DFT results

[PBEsol] SrCu3O4 (strontium copper oxide) [Cmmm, No. 65], uniaxial strain ε = -1.5% along [010] (remark: doubtful): E(ε) − E(0) = 2.191 meV per atom, σ_uniaxial (tensile > 0) = -3.550 GPa
[LDA] K4GaBr5 (potassium gallium bromide) [I4, No. 79], +1% isotropic strain within the (001) plane: E(ε) − E(0) = 0.686 meV per atom, mean in-plane stress (negative in compression) = 0.532 GPa
[HSE06] zinc aluminum selenide [P-42m, No. 111], uniaxial strain ε = -0.75% along [110] (remark: doubtful: the differences between the cells may be largely numerical noise or rounding): E(ε) − E(0) = 0.086 meV per atom
[r2SCAN] Al4As3P [P-4m2, No. 115], +1% isotropic strain within the (001) plane: E(ε) − E(0) = 1.694 meV per atom, mean in-plane stress (negative in compression) = 1.213 GPa
[r2SCAN] NaAg2InCl6 (sodium silver indium chloride) [R3, No. 146], (0001)-plane biaxial strain: -4.5%, cell clamped out of plane: E(ε) − E(0) = 28.55 meV per atom, mean in-plane stress (negative in compression) = -4.643 GPa
[r2SCAN] SrPbHf2O6 [Imm2], +2% uniaxial strain along [001]: E(ε) − E(0) = 3.841 meV per atom, σ_uniaxial (tensile > 0) = 4.409 GPa
[r2SCAN] barium hexafluoronickelate(IV) [R-3m, No. 166], uniaxial strain ε = +2% along [1-100]: E(ε) − E(0) = 1.097 meV per atom, σ_uniaxial (tensile > 0) = 1.210 GPa
[PBEsol] VCoGe (vanadium cobalt germanide) [P6_3/mmc, No. 194], -0.8% isotropic strain within the (0001) plane: E(ε) − E(0) = 2.243 meV per atom, mean in-plane stress (negative in compression) = -3.612 GPa